Compound & Case & Functional & Remark & Activation energy E$_a$ referenced to the adsorbed state [eV] & ΔE‡ relative to the separated reactants [eV] \\
\hline
methylated amorphous SiO$_2$ with 2.8 Si-CH$_3$/nm² and 1.4 OH/nm² (model of SiOCH) & reaction OH* + MeSH → SMe* + H2O (MeSH = methanethiol), 1.45 nm² cell & ωB97M-V//r2SCAN+rVV10 & r2SCAN+rVV10 missed its lab check on barriers; one patch of a glass that a learned potential made; the slab may have a lower form & 1.75 & 1.21 \\